DFT results

TiNbSiC (P-3m1) by r²SCAN → cell volume per atom 13.4 Å³ per atom
PtPd<sub>2</sub>Cu (P4/mmm) by r²SCAN+rVV10 → cell volume per atom 14.0 Å³ per atom
VF<sub>5</sub> (Cc), at 0.5 GPa by r²SCAN-L → computed E<sub>g</sub> (direct) 3.419 eV
TaW (Fd-3m) by rSCAN → DOS within ~0.2 eV of E<sub>F</sub> 0.718 states/eV per atom, average Fermi velocity 6.667 10⁵ m/s